Task: estimate the MS-B86bl result for the As_Al defect in Fe2Al3Si [#227] (substitution level 1/12) (remark: doubtful: it includes the strain energy of another functional's geometry).
Answer: energy of substitution 1.03 eV

Q: What does SOGGA11 give for AgCu2AlS4 [#121]?
A: The DOS near E_F (about ±0.4 eV) is 0.675 states/eV per atom.